Simulation summary

Calculations on orthorhombic Fr2CuAgTiS4 (C222) with HSE06 yield a V/N of 28.0 Å³ per atom.
Calculations on orthorhombic InGa2SbAs2 (Imm2) with PET-OMAD-S (machine-learned potential) yield a V/N of 26.4 Å³ per atom.